MgSc2SnO6 in P-3m1, (10-10) facet, 5.8 Å film; mBEEF; electron affinity: 3.90 eV
TlHfSe2Cl in P21/m, (001) facet, 8.5 Å film; DFT (PBEsol); electron affinity: 4.62 eV
Y2Sc3GaN6 in C2/m, (100) facet, 6.9 Å film; r2SCAN meta-GGA; electron affinity: 1.90 eV
Al2Se3 (aluminium selenide), (110) film, about 7 Å thick, with Te for the outermost Se; HSEsol; electron affinity: 3.65 eV
CuTa2O6 (copper(II) tantalate) in P-1, (001) facet, 5.9 Å film; r2SCAN+D3(BJ)-ATM (remark: not the ground state); electron affinity: 3.61 eV
c-silicon, (311) facet, 9.8 Å film, hydrogen-capped; LAK; electron affinity: 3.38 eV
Hf4SSe6Te in Cm, sheet, 1 layer; rVV10; electron affinity: 5.00 eV
Ga5NAs4 in Imm2, (100) facet, 3.8 Å film; DFT-LDA; electron affinity: 3.73 eV
SnTe2 (tin ditelluride) in Pa-3, (110) facet, 7.9 Å film; vdW-DF3-opt2 (remark: doubtful: the cells may differ in a second way, such as a distortion that only some of them made, so their differences needn't come from the stated change); electron affinity: 4.56 eV
Cs2BaCd2O4 in C2/m, (010) facet, 5.9 Å film; DFT (PBEsol); electron affinity: 1.93 eV
CdAlSbSe in R3m, (11-20) facet, 10.8 Å film; DFT (PBEsol); electron affinity: 4.02 eV
CuF3 (copper(III) fluoride), v_{F}⁰ in a sheet, 32-atom cell; HISS (remark: doubtful); electron affinity: 9.66 eV
MgCu2GeSe4 in I-42m, (100) facet, 5.7 Å film; HISS; electron affinity: 3.26 eV
ReTe2 (rhenium ditelluride) in P-1, sheet, 2 layers; r2SCAN+D3(BJ); electron affinity: 3.84 eV
CaBi2O4 in C2/m, (001) facet, 18.3 Å film; OFR2; electron affinity: 3.48 eV
La2AuP2O in C2/m, (110) facet, 11.9 Å film; HSEsol+SOC; electron affinity: 2.30 eV
BiAlTe3 in P21/m, (010) facet, 12.4 Å film; HSE06 hybrid DFT; electron affinity: 3.98 eV
ErTlSe2 in R-3m, (11-20) facet, 4.1 Å film; EV93; electron affinity: 4.69 eV
W2Mo3S2Se8 in Cm, sheet, 2 layers; OFR2 (remark: doubtful); electron affinity: 3.88 eV
Al2BAs3 in Imm2, (100) facet, 11.2 Å film; LAK; electron affinity: 4.18 eV
Bi5SbSe3Te6, sheet; HSE06 hybrid DFT (remark: doubtful); electron affinity: 4.63 eV
MgCd4O5 in I-4, (100) facet, 3.9 Å film; HSE06 hybrid DFT; electron affinity: 4.55 eV
MgLuAlO4 in R3m, (11-20) surface, 6.7 Å film; optB88-vdW; electron affinity: 2.18 eV
GaB2P2Sb in P3m1, (11-20) facet, 3.6 Å film; r2SCAN+D4; electron affinity: 3.98 eV
LiAuC2 in P-6m2, (11-20) facet, 5.6 Å film; r2SCAN meta-GGA; electron affinity: 4.14 eV
Rb2CaSn2Se4 in C2/m, (010) surface, 8.3 Å film; HSE06 hybrid DFT; electron affinity: 2.75 eV
YHBrI in P63mc, sheet, 3 layers; r2SCAN+rVV10 (remark: doubtful); electron affinity: 2.56 eV
CaCl2-type platinum(IV) oxide, (100) facet, 13.4 Å film; HISS; electron affinity: 6.95 eV
Ga2SSe2 in Cm, (010) surface, 9.4 Å film; DFT-LDA; electron affinity: 3.90 eV
Mg2Pb2Se3Te in P1, (010) surface, 10.4 Å film; DFT (PBEsol) (remark: doubtful: the cell's symmetry or starting geometry may have kept it from a lower structure); electron affinity: 3.92 eV
Mg2GeO4 (magnesium orthogermanate) in Pbam, (010) facet, 13.5 Å film; r2SCAN meta-GGA; electron affinity: 2.72 eV
CrSeBr (chromium selenide bromide) in P3m1, sheet, 1 layer; rMS-RPBEl (remark: doubtful); electron affinity: 3.85 eV